Calculated properties

Task: estimate the DFT-HSE06 result for a Cs-on-Ba substitution in IrCa₃Ba in R3̄m (1 of 7 replaced) (remark: doubtful: it includes the strain energy of another functional's geometry).
Answer: substitution energy 0.62 eV

Q: What does mBEEF give for Se substituting for Te in AgGaSTe in I212121 (1 in 8) (remark: doubtful: it includes the strain energy of another functional's geometry)?
A: The substitution energy is -0.33 eV.

Q: What does DFT-HSE06 give for a Bi-on-Ge substitution in ZrGeO₄ in C2/c (1 of 4 replaced) (remark: doubtful: it includes the strain energy of another functional's geometry)?
A: The substitution energy is 4.30 eV.

Q: What does DFT-PBEsol give for an Y-on-Hf substitution in Pt₉Hf₂Sc in P4/mmm (1 of 8 replaced)?
A: The substitution energy is 0.43 eV.

Q: What does DFT-r2SCAN give for a S-on-As substitution in HfCu₂As₂ in P3̄m1 (1 of 18 replaced)?
A: The substitution energy is -0.16 eV.

Task: estimate the r2SCAN+SOC result for a Ta-on-vanadium substitution in W₂VGeSi₅ in I4mm (1 of 4 replaced) (remark: doubtful: it includes the strain energy of another functional's geometry).
Answer: substitution energy 0.17 eV

Task: estimate the rev-vdW-DF2 result for a Sn-on-In substitution in In₂Sr₆NF in Fm3̄m (1 of 8 replaced) (remark: doubtful: it includes the strain energy of another functional's geometry).
Answer: substitution energy -0.92 eV

Q: What does DFT-r2SCAN give for a Mo-on-Ta substitution in TaY₃O₇ in Cmcm (1 of 4 replaced)?
A: The substitution energy is 3.96 eV.

Task: estimate the DFT-r2SCAN result for Ir substituting for Co in Ta2Co in I4/mcm (1 in 8).
Answer: substitution energy -0.85 eV

Q: What does r2SCAN-L give for a Zr-on-Sr substitution in SrSb₂ in P2₁/m (1 of 8 replaced) (remark: doubtful: it includes the strain energy of another functional's geometry)?
A: The substitution energy is 1.87 eV.

Task: estimate the DFT-HSE06 result for a La-on-Zr substitution in Zr₂Si in I4/mcm (1 of 16 replaced) (remark: doubtful: it includes the strain energy of another functional's geometry).
Answer: substitution energy 1.89 eV

Q: What does MACE-MPA-0 (machine-learned potential) give for a Co-on-Rh substitution in In₅RhCe in P4/mmm (1 of 4 replaced)?
A: The substitution energy is 1.25 eV.

Task: estimate the r2SCAN+rVV10 result for a vanadium-on-W substitution in ordered Rb₁.₅Na₀.₅WO₄ in P3̄m1 (1 of 6 replaced).
Answer: substitution energy 1.77 eV

Q: What does OFR2 give for a Ni-on-W substitution in D019 Ir₃W (1 of 6 replaced) (remark: doubtful: it includes the strain energy of another functional's geometry)?
A: The substitution energy is 1.59 eV.

Q: What does DFT (LDA) give for a Pb-on-Mo substitution in beta-MoB₂ in R3̄m (1 of 8 replaced) (remark: doubtful: it includes the strain energy of another functional's geometry)?
A: The substitution energy is 7.24 eV.

Task: estimate the PET-OMAD-S (machine-learned potential) result for a Pd-on-Rh substitution (next to 11 Nb and 3 Rh) in Rh₃Nb₁₃ in Amm2 (1 of 6 replaced).
Answer: substitution energy 0.31 eV

Task: estimate the DFT-HSE06 result for an In-on-Al substitution (site 2 of 2) in D022 Al₃Ta (1 of 27 replaced).
Answer: substitution energy 1.09 eV

Task: estimate the vdW-DF2 result for a Li-on-Ag substitution in Cu₇Ag in Fmmm (1 of 4 replaced).
Answer: substitution energy -0.93 eV

Q: What does DFT-HSE06 give for a Ca-on-Sc substitution in CdSc₂Se₄ in I4₁/amd (1 of 8 replaced)?
A: The substitution energy is 1.97 eV.

Q: What does N12 give for P substituting for In in CuAu-ordered CuInS2 in P-4m2 (1 in 8) (remark: doubtful: it includes the strain energy of another functional's geometry)?
A: The substitution energy is 2.83 eV.

Q: What does TM give for W substituting for Ti in Ti6Al2O in Fm-3m (1 in 24) (remark: doubtful: it includes the strain energy of another functional's geometry)?
A: The substitution energy is 1.06 eV.

Task: estimate the optB88-vdW result for a S-on-Br substitution (site 1 of 2) in ordered AgSn₀.₅Ge₀.₅Br₃ in R3 (1 of 18 replaced) (remark: doubtful: it includes the strain energy of another functional's geometry).
Answer: substitution energy 1.06 eV

Q: What does DFT-r2SCAN give for Ag substituting for Cd in chalcopyrite CdSnP2 in I-42d (1 in 8)?
A: The substitution energy is 1.36 eV.

Q: What does DFT-r2SCAN give for Zn substituting for Al in PdAl in P213 (1 in 16)?
A: The substitution energy is 0.97 eV.

Q: What does DFT-r2SCAN give for a Hf-on-Zn substitution (site 2 of 8) in ZnS in P3m1 (1 of 24 replaced)?
A: The substitution energy is 1.68 eV.

Task: estimate the DFT-PBEsol result for a Pb-on-Ta substitution in α-Ta₂C (1 of 18 replaced).
Answer: substitution energy 4.83 eV

Q: What does PET-OMat-S+D3(BJ) (machine-learned potential) give for a Sb-on-Te substitution (site 5 of 5) in Zn₃Be₃SeTe₅ in P3m1 (1 of 15 replaced)?
A: The substitution energy is 1.25 eV.

Q: What does DFT-r2SCAN give for a P-on-O substitution in InSc₃O in R3̄m (1 of 7 replaced)?
A: The substitution energy is 4.00 eV.

Q: What does DFT-r2SCAN give for a Cl-on-S substitution (next to 3 Sn) in a sheet of Sn₂TaS₄Se₂ (1 of 12 replaced)?
A: The substitution energy is -0.54 eV.

Task: estimate the DFT-PBEsol result for a Li-on-Mg substitution in CuMgCa in P2₁/c (1 of 8 replaced).
Answer: substitution energy 0.22 eV

Task: estimate the DFT (LDA) result for Ir substituting for Ta in M'-YTaO4 in P2/c (1 in 4) (remark: doubtful: it includes the strain energy of another functional's geometry).
Answer: substitution energy 9.41 eV

Q: What does optB88-vdW give for a Pt-on-Pd substitution in Co₃PdSiGe₃ in Cm (1 of 4 replaced) (remark: doubtful: it includes the strain energy of another functional's geometry)?
A: The substitution energy is -0.10 eV.